Calculated properties

precursor complex in the gas-phase ligand metathesis of SiHCl(CH₃)₂ with Al(CH₃)₃ giving SiH(CH₃)₃ and Al(CH₃)₂Cl, singlet state / ωB97M-V//ωB97X-D3(BJ) (remark: not checked against measurements) / H(298 K) − ΣH(free reactants, 298 K): -33.9 kJ/mol
Ni(iPr-dad)2 adsorbed on Ni/Si-terminated NiSi(111) precovered with 2.6 H per nm², 1.54 nm² cell, iPr-dad: 1,4-diisopropyl-1,4-diazabutadiene / rev-vdW-DF2 (remark: this method missed its lab check on clean surfaces; it binds differently on the clean surface) / shift in adsorption energy vs. the clean surface (positive if weaker): 0.53 eV